compound & space group & case & method & result \\
\hline
Mg₄ZnSe₅ & Cmc2₁ & - & DFT-r2SCAN & formation energy -1.34 eV per atom \\
D03 Ta₃W & - & (1 1 0)-oriented surface & DFT-r2SCAN & specific surface energy 2.79 J m-2 \\